{"compound": "Ni5Co5Cu", "space_group": "Cm", "method": "r²SCAN", "remark": "doubtful: it includes the strain energy of another functional's geometry", "alloy formation enthalpy from the C2/m parent compounds Ni5Cu6 and Ni5Co6 [meV per atom]": 15.14}